Simulation summary

## triclinic TaAlSe2S2 [P-1]
r²SCAN+D3(BJ) results
density: 5.471 g/cm³
mean distance to the nearest neighbour: 2.450 Å
lattice constant a: 6.975 Å
lattice constant b: 7.081 Å
lattice constant c: 7.231 Å
mean distance from S to its 3 nearest neighbours: 2.439 Å

## monoclinic BiZnMgSbN4 [Pc]
HSE results
density: 6.699 g/cm³
mean distance to the nearest neighbour: 2.043 Å
lattice constant a: 5.461 Å
lattice constant b: 5.764 Å
lattice constant c: 9.274 Å
β of the conventional cell: 126.0 °

## orthorhombic intermetallic ZrVCo [Imma]
r²SCAN results
density: 7.465 g/cm³
mean distance to the nearest neighbour: 2.618 Å
lattice constant a: 4.886 Å
lattice constant b: 5.196 Å
lattice constant c: 7.048 Å
mean distance from V to its 15 nearest neighbours: 3.037 Å

## hexagonal Sr3Na3AsPSb [P-6]
HSE results
density: 3.700 g/cm³
mean distance to the nearest neighbour: 3.098 Å
lattice constant a: 7.898 Å
lattice constant c: 4.648 Å
mean distance from P to its 9 nearest neighbours: 3.186 Å
mean distance from As to its 9 nearest neighbours: 3.221 Å

## monoclinic In8Cu2Li2As3PS8 [Pm]
r²SCAN results
density: 4.570 g/cm³
mean distance to the nearest neighbour: 2.447 Å
lattice constant a: 8.240 Å
lattice constant b: 4.106 Å
lattice constant c: 16.88 Å
β of the conventional cell: 90.00 °

## triclinic ordered Hf1.5Ti2.5Ru [P1]
r²SCAN results
density: 9.243 g/cm³
mean distance to the nearest neighbour: 2.666 Å
lattice constant a: 5.446 Å
lattice constant b: 5.550 Å
lattice constant c: 6.327 Å
mean distance from Ti to its 14 nearest neighbours: 3.043 Å

## monoclinic ordered Ba0.25Ca0.75RuO3 [Pm]
GGA-PBEsol results
density: 6.111 g/cm³
mean distance to the nearest neighbour: 2.059 Å
lattice constant a: 5.430 Å
lattice constant b: 7.734 Å
lattice constant c: 5.524 Å
β of the conventional cell: 90.24 °

## monoclinic ordered ZnS0.25Te0.125Se0.625 [Pm]
GGA-PBEsol results
density: 5.176 g/cm³
mean distance to the nearest neighbour: 2.403 Å
lattice constant a: 6.884 Å
lattice constant b: 3.981 Å
lattice constant c: 13.20 Å
β of the conventional cell: 100.1 °

## monoclinic InZnPd2Pt4Mg8 [P2/m]
GGA-PBEsol results
density: 8.774 g/cm³
mean distance to the nearest neighbour: 2.702 Å
lattice constant a: 7.801 Å
lattice constant b: 4.494 Å
lattice constant c: 7.839 Å
β of the conventional cell: 109.6 °

## orthorhombic Ni3IrCo2GeSi5 [Pmm2]
r²SCAN results
density: 8.142 g/cm³
mean distance to the nearest neighbour: 2.322 Å
lattice constant a: 2.897 Å
lattice constant b: 3.413 Å
lattice constant c: 14.42 Å
mean distance from Co to its 6 nearest neighbours: 2.397 Å

## orthorhombic intermetallic UNi3Pt2 [Imm2]
GGA-PBEsol results
density: 15.38 g/cm³
mean distance to the nearest neighbour: 2.574 Å
lattice constant a: 4.830 Å
lattice constant b: 5.190 Å
lattice constant c: 6.931 Å
mean distance from Pt to its 6 nearest neighbours: 2.517 Å

## trigonal CoCs2SeSF [P3m1]
HSE results
density: 5.411 g/cm³
mean distance to the nearest neighbour: 2.664 Å
mean distance from S to its 3 nearest neighbours: 2.409 Å
mean distance from Se to its 3 nearest neighbours: 2.457 Å